Compound & Symmetry & Case & Method & Remark & Result \\
\hline
Heusler Cu$_2$ZrAl & - & - & PBEsol & not checked against measurements & product ρλ of resistivity and mean free path (constant mean free path) 12.1 ×10⁻¹⁶ Ω m² \\
PtPb$_4$ & P4/nbm & r2SCAN structure & r2SCAN & - & product ρλ of resistivity and mean free path (constant mean free path, along a) 16.4 ×10⁻¹⁶ Ω m²; product ρλ of resistivity and mean free path (constant mean free path, along c) 15.1 ×10⁻¹⁶ Ω m²; product ρλ of resistivity and mean free path (constant mean free path, from the conductivity's mean over directions) 16.0 ×10⁻¹⁶ Ω m² \\
alpha-Ta$_2$C & - & r2SCAN structure & r2SCAN & - & product ρλ of resistivity and mean free path (constant mean free path, along a) 23.5 ×10⁻¹⁶ Ω m²; product ρλ of resistivity and mean free path (constant mean free path, along c) 19.6 ×10⁻¹⁶ Ω m²; product ρλ of resistivity and mean free path (constant mean free path, from the conductivity's mean over directions) 22.0 ×10⁻¹⁶ Ω m² \\
RhIn$_3$ & P4$_2$/mnm & r2SCAN structure & LAK & - & product ρλ of resistivity and mean free path (constant mean free path, along a) 47.2 ×10⁻¹⁶ Ω m²; product ρλ of resistivity and mean free path (constant mean free path, along c) 32.7 ×10⁻¹⁶ Ω m²; product ρλ of resistivity and mean free path (constant mean free path, from the conductivity's mean over directions) 41.1 ×10⁻¹⁶ Ω m² \\
Zr$_2$Ni$_2$Sn & P4/mbm & - & HSE06 & not checked against measurements; the lattice has imaginary phonons at 295 K in one or more functionals & product ρλ of resistivity and mean free path (constant mean free path, along a) 47.1 ×10⁻¹⁶ Ω m²; product ρλ of resistivity and mean free path (constant mean free path, along c) 8.06 ×10⁻¹⁶ Ω m²; product ρλ of resistivity and mean free path (constant mean free path, averaged over directions) 18.0 ×10⁻¹⁶ Ω m² \\
CaZn$_2$Ge$_2$ & I4/mmm & r2SCAN structure & LAK & - & product ρλ of resistivity and mean free path (constant mean free path, along a) 23.4 ×10⁻¹⁶ Ω m²; product ρλ of resistivity and mean free path (constant mean free path, along c) 28.6 ×10⁻¹⁶ Ω m²; product ρλ of resistivity and mean free path (constant mean free path, from the conductivity's mean over directions) 24.9 ×10⁻¹⁶ Ω m² \\
Os$_4$Al$_{13}$ & C2/m & r2SCAN structure, axes b < c < a & r2SCAN + spin-orbit coupling & - & product ρλ of resistivity and mean free path (constant mean free path, from the conductivity's mean over directions) 26.9 ×10⁻¹⁶ Ω m² \\
LuCuSn & P6$_3$mc & r2SCAN structure & r2SCAN + spin-orbit coupling & - & product ρλ of resistivity and mean free path (constant mean free path, along a) 46.8 ×10⁻¹⁶ Ω m²; product ρλ of resistivity and mean free path (constant mean free path, along c) 110 ×10⁻¹⁶ Ω m²; product ρλ of resistivity and mean free path (constant mean free path, from the conductivity's mean over directions) 57.9 ×10⁻¹⁶ Ω m² \\
Ta3Ge & I-4 & r2SCAN structure & PBEsol & - & product ρλ of resistivity and mean free path (constant mean free path, along a) 31.4 ×10⁻¹⁶ Ω m²; product ρλ of resistivity and mean free path (constant mean free path, along c) 42.9 ×10⁻¹⁶ Ω m²; product ρλ of resistivity and mean free path (constant mean free path, from the conductivity's mean over directions) 34.5 ×10⁻¹⁶ Ω m² \\
B1 LaTe & - & r2SCAN structure & PBEsol & without dispersion, so weakly bound layers or chains may lie too far apart & product ρλ of resistivity and mean free path (constant mean free path) 14.1 ×10⁻¹⁶ Ω m² \\
LiGa & Fd$\bar{3}$m & r2SCAN structure & PBEsol & - & product ρλ of resistivity and mean free path (constant mean free path) 40.8 ×10⁻¹⁶ Ω m² \\
LaRu$_2$Si$_2$ & I4/mmm & r2SCAN structure & r2SCAN & - & product ρλ of resistivity and mean free path (constant mean free path, along a) 24.9 ×10⁻¹⁶ Ω m²; product ρλ of resistivity and mean free path (constant mean free path, along c) 10.3 ×10⁻¹⁶ Ω m²; product ρλ of resistivity and mean free path (constant mean free path, from the conductivity's mean over directions) 16.9 ×10⁻¹⁶ Ω m² \\
LuCuSi & P6$_3$/mmc & r2SCAN structure & r2SCAN + spin-orbit coupling & - & product ρλ of resistivity and mean free path (constant mean free path, along a) 20.8 ×10⁻¹⁶ Ω m²; product ρλ of resistivity and mean free path (constant mean free path, along c) 34.5 ×10⁻¹⁶ Ω m²; product ρλ of resistivity and mean free path (constant mean free path, from the conductivity's mean over directions) 24.0 ×10⁻¹⁶ Ω m² \\
Ti5Al2C3 & R-3m & r2SCAN structure & r2SCAN & - & product ρλ of resistivity and mean free path (constant mean free path, along a) 13.8 ×10⁻¹⁶ Ω m²; product ρλ of resistivity and mean free path (constant mean free path, along c) 74.6 ×10⁻¹⁶ Ω m²; product ρλ of resistivity and mean free path (constant mean free path, from the conductivity's mean over directions) 18.9 ×10⁻¹⁶ Ω m² \\
ZrNi$_4$P$_2$ & P4$_2$/mnm & r2SCAN structure & LAK & - & product ρλ of resistivity and mean free path (constant mean free path, along a) 12.8 ×10⁻¹⁶ Ω m²; product ρλ of resistivity and mean free path (constant mean free path, along c) 10.7 ×10⁻¹⁶ Ω m²; product ρλ of resistivity and mean free path (constant mean free path, from the conductivity's mean over directions) 12.0 ×10⁻¹⁶ Ω m² \\
LuNi$_2$Si$_2$ & I4/mmm & r2SCAN structure & LAK & - & product ρλ of resistivity and mean free path (constant mean free path, along a) 11.4 ×10⁻¹⁶ Ω m²; product ρλ of resistivity and mean free path (constant mean free path, along c) 7.58 ×10⁻¹⁶ Ω m²; product ρλ of resistivity and mean free path (constant mean free path, from the conductivity's mean over directions) 9.78 ×10⁻¹⁶ Ω m² \\
YRu4Sn6 & I-42m & r2SCAN structure & LAK & - & product ρλ of resistivity and mean free path (constant mean free path, along a) 43.5 ×10⁻¹⁶ Ω m²; product ρλ of resistivity and mean free path (constant mean free path, along c) 34.3 ×10⁻¹⁶ Ω m²; product ρλ of resistivity and mean free path (constant mean free path, from the conductivity's mean over directions) 39.9 ×10⁻¹⁶ Ω m² \\
RhSn$_2$ & Cmce & r2SCAN structure, axes b < c < a & HSE06 & - & product ρλ of resistivity and mean free path (constant mean free path, along a) 71.1 ×10⁻¹⁶ Ω m²; product ρλ of resistivity and mean free path (constant mean free path, along b) 16.2 ×10⁻¹⁶ Ω m²; product ρλ of resistivity and mean free path (constant mean free path, along c) 16.1 ×10⁻¹⁶ Ω m²; product ρλ of resistivity and mean free path (constant mean free path, from the conductivity's mean over directions) 21.8 ×10⁻¹⁶ Ω m² \\
michenerite (BiPdTe) & - & r2SCAN structure & PBEsol & without dispersion, so weakly bound layers or chains may lie too far apart & product ρλ of resistivity and mean free path (constant mean free path) 20.7 ×10⁻¹⁶ Ω m² \\
Nb$_4$N$_5$ & I4/m & r2SCAN structure & r2SCAN + spin-orbit coupling & - & product ρλ of resistivity and mean free path (constant mean free path, along a) 35.1 ×10⁻¹⁶ Ω m²; product ρλ of resistivity and mean free path (constant mean free path, along c) 7.12 ×10⁻¹⁶ Ω m²; product ρλ of resistivity and mean free path (constant mean free path, from the conductivity's mean over directions) 15.2 ×10⁻¹⁶ Ω m² \\
rutile TaO$_2$ & - & r2SCAN structure & LAK & the lattice has imaginary phonons at 295 K in one or more functionals & product ρλ of resistivity and mean free path (constant mean free path, along a) 24.6 ×10⁻¹⁶ Ω m²; product ρλ of resistivity and mean free path (constant mean free path, along c) 6.49 ×10⁻¹⁶ Ω m²; product ρλ of resistivity and mean free path (constant mean free path, from the conductivity's mean over directions) 12.8 ×10⁻¹⁶ Ω m² \\
B20 RhGe & - & r2SCAN structure & r2SCAN + spin-orbit coupling & - & product ρλ of resistivity and mean free path (constant mean free path) 63.2 ×10⁻¹⁶ Ω m² \\
fluorite-type LaH$_2$ & - & r2SCAN structure & PBEsol & - & product ρλ of resistivity and mean free path (constant mean free path) 17.3 ×10⁻¹⁶ Ω m² \\
YCu2Si2 & I4/mmm & - & r2SCAN & not checked against measurements & product ρλ of resistivity and mean free path (constant mean free path, along a) 17.1 ×10⁻¹⁶ Ω m²; product ρλ of resistivity and mean free path (constant mean free path, along c) 14.1 ×10⁻¹⁶ Ω m²; product ρλ of resistivity and mean free path (constant mean free path, averaged over directions) 16.0 ×10⁻¹⁶ Ω m² \\